First-principles data

DFT (LDA) gives AgLi3H4Se4 (P2, #3) a theoretical energy gap of 1.93 eV.